Simulation summary

PET-OMat-S (machine-learned potential) gives TaP (P-6m2) (+2.4% equibiaxial strain in (0001)) a strain-induced change in total energy of 17.85 meV atom⁻¹ and a ⟨σ∥⟩ (tension positive) of 7.239 GPa.